Simulation summary

Task: estimate the r²SCAN result for an ordered alloy with Mn on 1 of 16 W sites in W [Im-3m, no. 229] (W$_{15}$Mn (Pm-3m), neutral cell, [100] uniaxial tension with lateral and shear stresses relaxed).
Answer: volumetric strain at a tensile strain of 15% 4.9 %, volumetric strain at a tensile strain of 17.5% 5.1 % and volumetric strain at a tensile strain of 20% 4.9 %

Q: What does r2SCAN on r2SCAN+rVV10 geometries give for a Cl atom (in Cl2HSi; bonded to Si, and to La of the surface; one of 2 alike) of reacted SiHCl3 (split into Cl2HSi (on La and O) and Cl (on La)) on hexagonal La$_{2}$O$_{3}$ with a bare (0001) surface (coverage 0.83 × 10¹⁴ cm⁻²) (remark: other products may be lower; a little less sure, as it converged slowly)?
A: The Bader charge of Cl with the core hole (hole charge included) is 0.01 e and the adsorbate's uptake of Bader electrons in response to core ionisation (overstates the charge transfer) is 0.14.

Task: estimate the harmonic transition-state theory on optB88-vdW//rev-vdW-DF2 result for the reaction CH* → C* + H* on Si-terminated tetragonal WSi2(112) precovered with 4.8 Cl per nm² (simulation cell of 1.24 nm² in the surface plane) (remark: the same calculation in rev-vdW-DF2 missed its lab check on clean surfaces' barriers; the surface itself rearranges).
Answer: log10(k$_{1}$/s⁻¹), forward step, T = 200 °C -5.2, log10(k$_{1}$/s⁻¹), forward step, T = 300 °C -1.9, log10(k$_{1}$/s⁻¹), forward step, T = 400 °C 0.4 and log10 of the reverse reaction rate per site in s⁻¹ at unit coverages and 300 °C 7.9

Q: What does r2SCAN+rVV10 give for the band of the bend of GeH bonded to three Ge (8 modes per cell) at the reacting site after the step S-H* + HfCl4 → S-HfCl3* + HCl on Ge(100)-(2×1), with one SH and one H on each dimer, and every SH on the same side of the row (1.3 nm² cell) (remark: not checked against measurements; the product may have lower forms)?
A: The IR intensity per cell with the field normal to the surface is 1.4 km/mol.

Q: What does rev-vdW-DF2 give for solid Cr(C10H12O)(CO)3 (C10H12O has SMILES OC1CCCc2ccccc21) (molecular crystal, SG P21/c, 8 f.u./primitive cell)?
A: The ⟨Cr–C⟩ is 2.094 Å, the nearest O–H distance between neighboring molecules is 1.76 Å, the nearest C–H distance between neighboring molecules is 2.61 Å, the minimum intermolecular O–O distance is 2.74 Å and the nearest Cr–C distance between neighboring molecules is 4.33 Å.

Task: estimate the r2SCAN ΔSCF on HSE06 geometries result for a Si atom (bonded to 1 Cl at 2.06 Å and 3 Si at 2.34 to 2.39 Å; bonded to the added Cl; 1.4 Å into the Si from the interface) at a Si dangling bond (backed by three Si) with added Cl (charge 0; 0.4 Å into the Si from the interface) in a stack of nitrided SiO$_{2}$ on (001) silicon (remark: atoms' shifts narrowly missed their lab check; one small model of the interface; the frozen core made Si's shifts 12% too large in test molecules).
Answer: Si 2p CLS vs. the same atom with the defect absent 0.73 eV

Task: estimate the G0W0 from r2SCAN + r2SCAN relaxation energies result for interstitial Pd in Si$_{2}$CN$_{4}$ [Aea2, no. 41] (remark: a lower state may be missing; less sure for a partly filled d or f shell; an unsure finite-size correction; the host's gap may be too narrow; not converged with the cell's size; not checked against measurements).
Answer: (+/2+) double donor level above the valence band 1.39 eV

Task: estimate the PBEsol on r2SCAN geometries result for an extra Pt atom in amorphous Ni55W45 (relaxed from the largest voids, mean over sites) (remark: the same calculation in r2SCAN missed its lab check; a learned potential made the glass; other atoms move most in some hops; single hops understate the barrier to diffusion).
Answer: minimum single-hop barrier 2.33 eV

Q: What does r2SCAN ΔSCF give for an In atom (neighbours O at 2.11, 2.16, 2.16, 2.20, 2.20 and 2.24 Å; nearest metal In at 3.17 Å; 2.71 Å from the defect) at interstitial H (charge +1; as a hydroxyl; nearest metals In at 2.5 Å, In at 2.7 Å, In at 2.9 Å, In at 3.0 Å and In at 3.1 Å) in non-crystalline In-Ga oxide of metal composition In:Ga = 3:1 (remark: not checked against measurements; a learned potential made the glass; without the cell's charged background, about 0.2 eV higher per unit of positive charge)?
A: The In 3d core-level binding energy shift relative to the In average in the defect-free film is 0.34 eV.

Task: estimate the rev-vdW-DF2 result for solid Lu(hmds)(C5Me5)2 (molecular crystal, sp. gr. P-3, Z(primitive) = 6, assumed isotypic with the La analogue).
Answer: ⟨Lu–N⟩ 2.194 Å, ⟨Lu–C⟩ 2.648 Å, nearest C–H distance between neighboring molecules 2.51 Å, minimum intermolecular H–H distance 2.15 Å and minimum intermolecular C–C distance 3.48 Å

Task: estimate the RPBE//rev-vdW-DF2 result for the reaction Si2H6* + Cl* → SiH3SiH2* + HCl* on Ru/Si-terminated CsCl-type RuSi(110) precovered with 7.2 Cl per nm² (simulation cell of 0.97 nm² in the surface plane) (remark: the surface itself rearranges; the layer rearranges into a higher form than its reference, and a lower one may exist; the barrier may be far too high, as the path may not begin at the reactant's lowest pose).
Answer: barrier height from the separately adsorbed reactants 1.37 eV

Task: estimate the rev-vdW-DF2//r2SCAN+rVV10 result for the reaction Sc (adatom) + Al (top layer) → Sc (top layer) + Al (adatom) (an adatom's exchange into the top layer) on adsorbate-free AlN(11-20) (1.07 nm² slab cell) (remark: not checked against measurements).
Answer: reaction energy, E(products) − E(reactants) -1.36 eV

Task: estimate the r2SCAN + Kubo-Greenwood on PBEsol geometries result for structurally amorphous Ru$_{35}$Ta$_{65}$ (melt-quench model, fixed atomic positions) (remark: this method missed its lab check on glasses; a learned potential made the glass).
Answer: residual electrical resistivity 139 μΩ-cm

Task: estimate the RPBE//r2SCAN+rVV10 result for the reaction O-WCl4* + BH3 → O-WHCl3* + BH2Cl (ligand swap with a co-reactant; following O-H* + WCl5 → O-WCl4* + HCl; the grafted W is bonded to one O and one OH of the surface) on α-cristobalite SiO$_{2}$(101) with 4.9 single Si-OH groups per nm² (1.63 nm² slab cell) (remark: not checked against measurements; a lower path may exist).
Answer: barrier height referenced to the adsorbed state 0.73 eV, transition-state energy relative to the separated reactants -0.19 eV, reverse barrier (from the adsorbed state) 0.57 eV and E$_{a}$,overall incl. desorption (largest energy increase from any state to a later one) 0.73 eV

Task: estimate the LAK on r2SCAN geometries result for an O atom (bonded to 3 In; 2.64 Å from the defect) at interstitial H (charge -1; as H on metal; nearest metals Zn at 1.6 Å, In at 1.9 Å, In at 2.8 Å, Ga at 3.1 Å and In at 3.4 Å) in amorphous multicomponent oxide with In, Ga and Zn cations in a mole ratio of 3:2:1 (remark: such values missed their lab check; a learned potential made the glass; usually not the lowest form at this charge; includes a lasting rearrangement of the glass).
Answer: ¹⁷O quadrupole coupling constant (C_Q) 5.08 MHz

Task: estimate the r²SCAN result for an excess nitrogen atom in a-W$_{4}$N (single cell, bottleneck of the minimum-barrier percolating pathway, d(W) = 1.91, 1.96, 2.03, 2.17 Å, no zero-point correction) (remark: not checked against measurements; the glass itself settled at a site, which makes this unsure; the glass itself settled at a saddle, which makes this unsure; exchange with the host's own atoms wasn't searched, and may be easier; for H in metallic glasses such barriers are mostly above the measured ones; a learned potential made the glass).
Answer: activation energy for diffusion Q$_{d}$ 2.30 eV